Computed values

cubic PuRh<sub>3</sub> in Pm-3m (+3.6% biaxial strain in the (111) plane, other dimensions held) was studied in PET-OMat-S (machine-learned potential), where its lowest Γ-point phonon frequency excluding acoustic modes (imaginary reported as negative) equals 86.89 1/cm.
Within MACE-MPA-0 (machine-learned potential), tetragonal CrPd<sub>5</sub>P in P4/mmm is found to have a lowest Γ-point phonon frequency excluding acoustic modes (imaginary reported as negative) of 73.27 1/cm.
cubic Au<sub>2</sub>Ga in Fm-3m was studied in BLYP, where its lowest Γ-point phonon frequency excluding acoustic modes (imaginary reported as negative) equals 79.20 1/cm.
tetragonal ordered Ba<sub>3</sub>Mg<sub>0.5</sub>Hg<sub>0.5</sub> in I4/mmm was studied in PET-OMat-S (machine-learned potential), where its lowest Γ-point phonon frequency excluding acoustic modes (imaginary reported as negative) equals 30.26 1/cm.